Calculated properties

At the r²SCAN on HSE06 geometries level, the Mo_Ge defect in tetragonal GeO₂ (charge 0, spin 1, about D2h symmetry, nucleus: Ge with 6 O at 1.88 to 1.90 Å, 3.45 Å from the atom with the most spin, mean of 4 alike) (remark: the isotropic part lacks core polarization) shows an isotropic hyperfine coupling A_iso of the ⁷³Ge nucleus of -6.08 MHz and a b(⁷³Ge) (hyperfine tensor with A∥ = a + 2b) of -0.19 MHz.

According to harmonic transition-state theory on optB88-vdW//rev-vdW-DF2, the cleavage of Si(CH₃)(OC(CH₃)(CHC(CH₃)(O))) adsorbed on Pt(111) into surface-bound SiOC(CH₃)(CHC(CH₃)(O)) and CH₃ fragments (remark: the same calculation in rev-vdW-DF2 missed its lab check on barriers; the barrier may be too low, as DFT didn't follow the whole path) has a decadic logarithm of the forward rate coefficient in s⁻¹ at 200 °C of -3.3, a decadic logarithm of the forward rate coefficient in s⁻¹ at 300 °C of -0.6, a decadic logarithm of the forward rate coefficient in s⁻¹ at 400 °C of 1.3 and a log10 kb (s⁻¹ per site, unit coverages) at 300 °C of 4.5.

At the LC-ωPBE-D3(BJ)/SMD//B3LYP-D4 level, H₃O⁺-assisted cleavage of the Ga–O bond by HF in water for the GaF₂(H₂O)-OGa(OH)₂(H₂O) cluster model of Ga₂O₃ (route starting with metal binding of the new group, in 1 M pre-associated etchant with 3 extra explicit solvent waters) (remark: this method missed its lab check; includes the metal's uptake of water; the metal may hold too few waters; forms with a further bridge, which can be much lower, were left out) shows a complexation free energy at 25 °C (reactant complex minus separated reactants) of -45.9 kJ/mol, a free energy of TS1 (Ga–F formation with H transfer) relative to the isolated reactants at 25 °C of -36.1 kJ/mol, a Gibbs free energy of the first intermediate (bond intact, new non-water ligand on the metal) relative to the separated reactants at 25 °C of -59.9 kJ/mol, a Gibbs free energy of the second transition state (H transfer) relative to the separated reactants at 25 °C of -20.1 kJ/mol, a Gibbs free energy of the second intermediate (bond intact, new non-water ligand on the metal) relative to the separated reactants at 25 °C of -22.5 kJ/mol and a free energy of the third transition state (Ga-O bond breaking with hydrogen transfer) with respect to the isolated reactants at 25 °C of -13.5 kJ/mol.

According to PBEsol ΔSCF on r²SCAN geometries, In on Zn's site next to N on Se's site in zinc-blende ZnSe [F-43m] (charge 0, atom: N with 3 Zn at 1.99 Å and 1 In at 2.12 Å, part of the defect) (remark: such values missed their lab check) has a N 1s core-level shift with respect to N_Se in the -1 charge state of 0.59 eV.